Computed values

When AlN in the flat-layer P6_3/mmc-type hexagonal structure (planarity imposed), with Zn on 16.7% and Ti on 16.7% of cation sites (in-plane lattice fixed to that of wurtzite (0001) at +2% biaxial strain, one Al32Zn8Ti8N48 special quasirandom structure) is calculated with HSE06 on r²SCAN+rVV10 geometries (remark: not checked against measurements), the energy relative to the wurtzite film is 204.6 meV per formula unit.

We ran r²SCAN on Al0.75Sc0.25N in the layered hexagonal phase constrained flat, with anion-site O at 6.25% and compensating cation vacancies at 2.08% of cation sites (in-plane lattice fixed to that of wurtzite (0001) at -1% biaxial strain, one Al35Sc12N45O3 special quasirandom structure) (remark: not checked against measurements) and found that its energy relative to the wurtzite film is 359.7 meV per formula unit.